Calculated properties

Within HISS, C on Hf's site near the interface of monoclinic HfO2(001) on amorphous SiO2 (0.4 Å into the monoclinic HfO2 from interface 2, at a site bonded to 7 O) (remark: one site in one model; a metastable level in HSE06; includes a wider rearrangement of the stack; the same calculation in HSE06 missed its lab check) is found to have a transition level above valence band of monoclinic HfO2 (+1/0) of 1.54 eV and a transition level above valence band of monoclinic HfO2 (0/-1) of 6.18 eV.